Simulation summary

near-interface oxygen vacancy in a-La2O3/a-HfO2, a-HfO2 side, 4.1 Å from interface 2, site with 3 Hf nearest neighbors by HISS (remark: one site in one model; shallow levels aren't counted; a nearby site is lower; a lower state of another sort isn't counted; a lower structure may be missing) => energetically favored charge state with the Fermi level at the top of the valence band of amorphous La2O3 2 e, most stable charge state when EF lies at the CBM of a-La2O3 -2 e